First-principles data

monoclinic HfO2 (P21/c), N on O's site, on the O site with 3 Hf neighbours at a mean 2.08 Å, net spin 1 μB at charge +4 and 0 μB at charge +3, in a metastable form at charge +3 by DD-r²SCAN (remark: it has rearranged away from the named sites; one charge is never the lowest (negative U); the host also self-traps holes; such values missed their lab check) → vertical emission energy for radiative hole capture at charge state +3 0.26 eV, vertical excitation energy from the VBM to the defect level, initial charge state +4 3.96 eV